Simulation summary

* Cl diffusion along the Σ3 (111)[1-10] symmetric tilt grain boundary in fcc Cu: RPBE (remark: the same calculation in r2SCAN missed its lab check) migration barrier of the pair of substitutional Cl and a vacancy on Cu sites (along [1-10]) 0.97 eV, migration barrier of the pair of substitutional Cl and a vacancy on Cu sites (along [11-2]) 0.97 eV
* Cl diffusion along the coincidence interface of Cu(111) with N-terminated WC-type TaN(0001), matched at 4:3 surface cells, rotated by 30°, TaN strained by -0.6% and -0.6%: RPBE (remark: the same calculation in r2SCAN missed its lab check; an idealized interface) migration barrier of the pair of substitutional Cl and a vacancy on Cu sites (along [-101]) 0.67 eV, migration barrier of the pair of substitutional Cl and a vacancy on Cu sites (along [1-21]) 0.67 eV